Calculations on interstitial Si near the interface of SiO2 on Si3N4 (6.6 Å into the amorphous Si3N4 from interface 2, bonded to 4 N at charge +4, bonded to 1 H + 2 N + 1 Si at charge -2) with HSE (remark: one site in one model; includes a wider rearrangement of the stack; its rebonding leaves an atom further out short of a bond; the defect moves or rebonds away from this site; not converged with the cell's size; this method missed its lab check) yield an effective correlation energy U_eff at charge state +3 of -0.60 eV. Calculations on ScN [Fm$\bar{3}$m] (in tension along [111], other stresses relaxed) with r²SCAN (remark: past the first instability in r2SCAN) yield a Sc-N bond length (most elongated bond of this type) under a tensile strain of 25% of 2.436 Å, a Sc-N bond length (most elongated bond of this type) under a tensile strain of 27.5% of 2.461 Å, a Sc-N bond length (most elongated bond of this type) under a tensile strain of 30% of 2.486 Å, a Sc-N bond length (most elongated bond of this type) under a tensile strain of 32.5% of 2.510 Å, a Sc-N bond length (most elongated bond of this type) under a tensile strain of 35% of 2.534 Å and a Sc-N bond length (most elongated bond of this type) under a tensile strain of 37.5% of 2.558 Å. Calculations on the reaction WF6* → WF5* + F* on Si-terminated tetragonal WSi2(112) precovered with 4.8 I per nm² (1.24 nm² cell) with optB88-vdW//rev-vdW-DF2 (remark: the same calculation in rev-vdW-DF2 missed its lab check on clean surfaces' barriers; the surface itself rearranges; the layer rearranges into a higher form than its reference, and a lower one may exist; the barrier may be far too high, as the top wasn't joined to the reactant; no saddle, as the path falls straight to the products) yield a barrier along the proposed path, relative to the adsorbed reactant of 0.72 eV and a top of the proposed energy profile, with the gas-phase reactant as the zero of energy of 0.39 eV. Calculations on CH$_{3}$CH$_{2}$I(ads) → CH$_{3}$CHI(ads) + H(ads) on Ir(111) at a F precoverage of 11.6 nm⁻² (1.03 nm² cell) with r2SCAN+rVV10//rev-vdW-DF2 (remark: not checked against measurements) yield a reaction energy with each species adsorbed separately of -0.27 eV. Calculations on a C atom (bonded to H and 2 C; one of 2 alike) of intact adsorbed pyrrole on bare cubic TaN(100), distorted (coverage 0.65 per nm²) with PBEsol ΔSCF on r2SCAN+rVV10 geometries (remark: not checked against measurements; the thin slab distorts; the surface is metastable, as it has a lower form; the slab is probably too thin, so it may be 0.4 eV off) yield a core-level C 1s binding-energy shift (relative to C bonded to H and 2 C in gaseous pyrrole, after adding the adsorbate-free surface's work function) of -1.83 eV. Calculations on a near-interfacial V_O defect (neighbor substitution: 2 Hf → 2 Al) in the all-amorphous HfO$_{2}$/InGaZnO$_{4}$ heterostructure (5.7 Å into the amorphous HfO2 from interface 1) with HSE (remark: one site in one model; the defect moves or rebonds away from this site; this method missed its lab check) yield an isotropic hyperfine coupling constant A$_{iso}$ of the 17O nucleus with the most spin density, charge state +1 of -41.3 MHz. With B3LYP-D4/C-PCM, we obtain for the first intermediate (INT1) of NH$_{3}$-promoted hydrolytic Si–N scission in the SiN_x model cluster Si(NHSiH$_{3}$)(OH)$_{2}$-NHSiH$_{3}$ in water (3 further explicit waters, etchant at 1 mol/L, associative path; at this point: adduct) a r(Si–N_leaving) of 1.774 Å. With rev-vdW-DF2, we obtain for an ordered monolayer of the phosphonic acid C12H24F3O3P (R-PO(OH)2 → RPO3H* + H*, R = 12,12,12-trifluorododecyl, H* on a surface anion) on pristine (110) surface of rutile TiO$_{2}$ (3.49 molecules per nm², 2 per cell) (remark: this kind of calculation missed its lab check; sensitive to the slab's thickness; protons moved, so the layer isn't quite the equation's product) a film thickness from the topmost atom of the uncoated substrate to the topmost atom of the monolayer, ignoring hydrogen of 13.0 Å. With optB86b-vdW on r2SCAN geometries, we obtain for Ir migration by the vacancy mechanism in ZrB2 [P6/mmm] (on Zr's site, paired with a vacancy of Zr, rich limits set by the pure elements or spontaneous vacancies, ignoring other compounds) (remark: the same calculation in r2SCAN missed its lab check; may not be converged with the cell's size; diffusion in real samples may be far faster) a Zr-rich activation energy for diffusion via equilibrium vacancies of 9.46 eV and a B-rich activation energy for diffusion via equilibrium vacancies of 6.30 eV. Calculations on an In-for-Sn substitution neighboring a N-for-O substitution (In$_\text{Sn}$–N$_\text{O}$) in rutile SnO$_{2}$ (charge +3, spin 1/2, about C1 symmetry, nucleus: Sn with 6 O at 2.00 to 2.24 Å, 3.16 Å from the atom with the most spin) with DD-PBE0 on HSE06 geometries yield a Voronoi spin population of the atom of 0.011 electrons. Calculations on interstitial H in amorphous Ga-Zn oxide (Ga:Zn = 2:1) (168-atom sample no. 8, Fermi level at the conduction band minimum, against ½H2) with HISS (remark: a learned potential made the glass; not checked against measurements; corrected for the glass's own relaxation) yield a defect formation energy at the lowest-energy site (q = -1, only the hydride counted for q = -1) of -0.38 eV. With HSE06 ΔSCF on r2SCAN+rVV10 geometries, we obtain for an F atom (in CF2; bonded to C; one of 2 alike) of reacted CF2 (turned into CF3 (with F from the slab, on Si)) on α-cristobalite SiO$_{2}$(101) surface with 4.9 F atoms per nm² (coverage 0.61 per nm²) (remark: its lab check passed, but had no case like this; other products may be lower) a F 1s core-level binding energy (CLBE, from the surface's pre-adsorption vacuum level, aligned to one measured peak) of 693.70 eV. With r²SCAN, we obtain for La migration by the interstitial mechanism in WN [Pm-3m] (remark: a structure wasn't relaxed in its final electronic state) a Bader charge of La in the lowest-energy configuration of 1.61 e, a magnetic moment of La in the lowest-energy state of 0 μ_B, a ΔV$_{rel}$ (ground state) of 18.6 Å3, a shortest La-N distance in the lowest-energy state of 2.51 Å and a shortest La-W distance in the lowest-energy state of 2.96 Å. With r²SCAN, we obtain for Pd$_{2}$Si [P$\bar{6}$2m] (Fe2P-type structure, in tension along [10-10], other stresses relaxed) (remark: past the first instability in r2SCAN) a transverse strain perpendicular to the loading direction and to [$\bar{1}$2$\bar{1}$0] at 35% tensile strain of -18.0 %, a transverse strain perpendicular to the loading direction and to [$\bar{1}$2$\bar{1}$0] at 37.5% tensile strain of -18.3 %, a transverse strain perpendicular to the loading direction and to [$\bar{1}$2$\bar{1}$0] at 40% tensile strain of -18.6 %, a transverse strain perpendicular to the loading direction and to [$\bar{1}$2$\bar{1}$0] at 42.5% tensile strain of -18.9 %, a transverse strain perpendicular to the loading direction and to [$\bar{1}$2$\bar{1}$0] at 45% tensile strain of -19.2 % and a transverse strain perpendicular to the loading direction and to [$\bar{1}$2$\bar{1}$0] at 47.5% tensile strain of -19.5 %. Calculations on gaseous SiMe3(O2CH) (name: (formato)trimethylsilane) with binary-encounter-Bethe (BEB) theory on G0W0 levels//ωB97X-D3(BJ) (remark: this method missed its lab check) yield a maximum total EI cross section of 17.6 Å². With G0W0@ωB97X-D3(BJ)//ωB97X-D3(BJ), we obtain for gaseous SbBr (name: antimony monobromide) (remark: not checked against measurements) a vertical ionization energy from occupied level 7 (counted from the HOMO, degenerate levels as one) of 24.1 eV.